Calculated properties

With HSE06 with spin-orbit coupling where it matters, over all directions, we obtain for Ruddlesden–Popper Sr₃Ti₂O₇ a mean electron mass of 0.63 electron masses.